First-principles data

YNi2P2 (No. 139), r2SCAN structure | r²SCAN + Boltzmann transport with a constant mean free path (remark: not checked against measurements) | transverse orbital magnetoresistance Δρ/ρ (averaged over three axes, with field times mean free path at 100 T nm) 0.62 % | transverse orbital magnetoresistance Δρ/ρ (averaged over three axes, with field times mean free path at 1000 T nm) 17 % | longitudinal orbital magnetoresistance Δρ/ρ (averaged over three axes, with field times mean free path at 100 T nm) 0.47 % | longitudinal orbital magnetoresistance Δρ/ρ (averaged over three axes, with field times mean free path at 1000 T nm) 13 %
CH3CH2CHC* on Al/Sc-terminated Al3Sc(111) | rev-vdW-DF2 | shortest bond from adsorbate C to surface Al 2.05 Å | shortest bond from adsorbate C to surface Sc 2.23 Å | longest C-C bond length within the adsorbate 1.53 Å
In-Ga-Zn oxide (amorphous, 2:1:1 metal atomic ratio), O atom (bonded to 3 In and 1 Zn; 2.39 Å from the defect) at an O vacancy holding two H (charge 0; as two H on metals; the missing O was bonded to 4 In; nearest metals In at 1.9 Å, In at 2.4 Å, In at 2.6 Å, In at 3.5 Å and In at 3.6 Å) | DFT (r2SCAN) (remark: not checked against measurements; a learned potential made the glass; includes a lasting rearrangement of the glass; with the core hole its sign may differ) | initial-state O 1s binding-energy shift (relative to its element's mean in the defect-free film) 0.37 eV | initial-state O 1s binding-energy shift (relative to the same atom without the defect) 0.11 eV
Ge (No. 227), recoiling Ge atom, bonded to 4 Ge, 144-atom cell at 0 K, kicked along [0.69 1 -0.38], 54° from pointing at a bonded neighbour, on a line that passes 1.3 Å from the Ge atom 4.5 Å ahead | r²SCAN molecular dynamics (remark: not checked against measurements; may depend on the cell's size, as an interstitial ended nearer an image of its vacancy) | energy stored in the relaxed damage (after a recoil of 27.1 eV) 6.22 eV
surface decomposition of MoOBr2* to MoOBr* + Br* on the Si termination of tetragonal-phase MoSi2(112) | r²SCAN+rVV10//rev-vdW-DF2 (remark: the same calculation in rev-vdW-DF2 missed its lab check; no saddle, as the path falls straight to the products) | energy of the proposed path's top above the adsorbed reactant 0.04 eV
initially clean Al(111) after adsorption of 29.0 H atoms per nm², 0.83 nm² cell | r²SCAN+rVV10 (remark: a rebuilt layer, which a real surface needn't reach; from a provisional projection) | mean ICOHP of the intact back bonds to Al before the modification (lifted surface Al bonded to 4 H of the added atoms) -2.22 eV | mean ICOHP of the intact back bonds to Al after the modification (lifted surface Al bonded to 4 H of the added atoms) -1.95 eV
dried non-crystalline SiO2 with strained, surface-exposed Si and free OH at an areal density of 1.4 nm⁻², C atom (bonded to 3 H and O) of intact adsorbed SiMe3(OMe), coverage 0.69 per nm² | PBEsol ΔSCF on r²SCAN+rVV10 geometries (remark: not checked against measurements; one small patch, and a learned potential made the glass; the surface is metastable, as it has a lower form) | core-level C 1s binding-energy shift (relative to C bonded to 3 H and O in gaseous SiMe3(OMe)) 0.98 eV
N DB with three Ga back bonds near the SiO2/Al0.25Ga0.75N interfaces on the polar faces, 1.1 Å into the Al0.25Ga0.75N from interface 2, the N face, (000-1), of Al0.25Ga0.75N against SiO2 | TASK (remark: one site in one model; the defect moves or rebonds away from this site; not converged with the cell's size; the same calculation in HSE06 failed its lab check on Si and SiC) | transition level above valence band of Al0.25Ga0.75N (+1/0) 0.99 eV
SiBCN (amorphous, 8 at% H, model formula Si28B24N54C8H10), one He atom, at one cell's bottleneck, in a ring of 8 Si, 3 B and 11 N atoms, centred 1.95 Å from the nearest atom of the undisturbed glass, closest contact He to H 1.99 Å | r²SCAN on r²SCAN+rVV10 geometries (remark: not checked against measurements; the glass is a bond-switching model) | barrier to permeation (highest point of the easiest path through the glass, relative to the free gas) 0.29 eV | barrier to diffusion (highest point of the easiest path through the glass, relative to the lowest site) 0.29 eV
O vacancy near the interface of monoclinic HfO2(001) on amorphous SiO2, 5.9 Å into the monoclinic HfO2 from interface 1, total charge +1, reaction: H in the O vacancy → the vacancy + H on a nearby anion | HISS (remark: one path at one site in one model; not checked against measurements) | forward barrier 3.09 eV | reverse barrier 0.08 eV | reaction energy (final less initial state) 3.00 eV
Ir(111) (clean surface), N atom (bonded to 2 C and Ta; N-C 1.45 to 1.47 Å, N-Ta 2.06 Å) of intact adsorbed Ta(NMe2)5, coverage 0.98 per nm² | r²SCAN+rVV10 (remark: partly dissociated, with a bond stretched by over 18%) | height above the adsorbate-free surface's top heavy atom 3.5 Å
Pt(MeCp)Me3 adsorbed on β-Si3N4(0001) with 6.0 F and 6.0 NH per nm², coverage 0.67 per nm², intact | r²SCAN+rVV10 | deformation energy of the surface 0.01 eV | deformation energy of the adsorbate 0.02 eV | interaction energy of the deformed adsorbate and surface -0.63 eV | nonlocal dispersion term of the adsorption energy -0.46 eV
the gas-phase ion-pair formation e⁻ + AlBrI2 → AlBrI⁺ + I⁻ + e⁻ | CCSD(T)//ωB97X-D3(BJ) (remark: not checked against measurements) | thermochemical threshold energy at 0 K 7.74 eV
single gas-phase pair of neutral H and F atoms, lowest electronic state found, head-on collision, by centre-of-mass energy | scalar-relativistic PBE0 (remark: not checked against measurements) | distance of closest approach (at 1 eV) 0.610 Å | distance of closest approach (at 3 eV) 0.583 Å | distance of closest approach (at 10 eV) 0.519 Å | distance of closest approach (at 30 eV) 0.4237 Å | distance of closest approach (at 100 eV) 0.2945 Å | distance of closest approach (at 300 eV) 0.1784 Å
zinc-blende AlAs, interstitial Cl (Cl_i) diffusion, path: the lowest for long-range travel, charge +1 | DFT (r2SCAN) (remark: not checked against measurements) | lowest principal value of the saddle's elastic dipole less the ground state's orientation average (positive if it expands the crystal) -0.4 eV | middle principal value of the saddle's elastic dipole less the ground state's orientation average (positive if it expands the crystal) 0.0 eV | highest principal value of the saddle's elastic dipole less the ground state's orientation average (positive if it expands the crystal) 5.0 eV
monoclinic HfO2, Co_i, net spin 1 μB at charge 0 and 0 μB at charge -1 | hybrid DFT (HSE06) | transition level above valence band (0/-1) 5.13 eV | transition level below conduction band (0/-1) 0.59 eV
reaction VO2F(g) + e⁻ → VOF(g) + O⁻(g) | r²SCAN-D4//ωB97X-D3(BJ) (remark: not checked against measurements) | thermochemical threshold energy at 0 K 4.64 eV
Ru (No. 194), solute Sn on the (0001) surface, unreconstructed, with the B step (close-packed, with a triangular microfacet), on the vicinal (01-19) surface with terraces 10.5 Å wide on average, between A and B steps in turn, one Sn per 8.1 Å of step, with Sn in place of a step-edge Ru atom | DFT (PBEsol) | height above the unrelaxed step edge 0.22 Å | offset from the unrelaxed step edge towards the lower terrace 0.06 Å | shortest Sn-Ru distance 2.78 Å
the gas-phase ion-pair formation e⁻ + HfF2(NMe2)2 → HfF2(NMe2)⁺ + NMe2⁻ + e⁻ | PBE0-D3(BJ)//ωB97X-D3(BJ) (remark: not checked against measurements) | thermochemical threshold energy at 0 K 10.31 eV
tetragonal PbTiO3 with a 180° domain wall parallel to (110), at -1% biaxial strain across the polar axis | LDA on r²SCAN+rVV10 geometries (remark: not checked against measurements) | wall energy 227.6 mJ/m²
the reaction Ni(CO)4(g) + 2/3 Si3H8(g) → NiSi2(s) + 4 CO(g) + 8/3 H2(g) | ωB97M-V with measured sublimation enthalpies and rev-vdW-DF2's formation energy of the solid (remark: this method missed its lab check) | reaction enthalpy at 298 K -0.81 eV
Sc_Hf–V_O complex at the 180° (010) domain wall in orthorhombic Pca2_1 Hf0.5Zr0.5O2, with the tetragonal pattern reversed and the polar layers in register, which is locally Pbca, cations ordered in planes that alternate along c, charge +1, defect at (0, 0, 0) and (0.25, -0.25, 0.25) of the non-polar parent's cell, 3-fold O site, one defect per 53 Å² of wall | r²SCAN+rVV10 (remark: not checked against measurements; uncorrected for its images' field, which can attract the wall) | binding energy to the wall (positive if they attract) 0.003 eV | size of its energy difference between the two domains 0.000 eV
the gas-phase dissociative electron attachment e⁻ + ReOF4 → ReF4⁻ + O | ωB97M-V//ωB97X-D3(BJ) (remark: not checked against measurements; far from the other functionals; a ground state's spin is unsure) | thermochemical threshold energy at 0 K 2.91 eV
the gas-phase dissociative electron attachment e⁻ + SiMe(OEt)2 → Si(OEt)2⁻ + CH3 | CCSD(T)//ωB97X-D3(BJ) (remark: not checked against measurements) | thermochemical threshold energy at 0 K 1.89 eV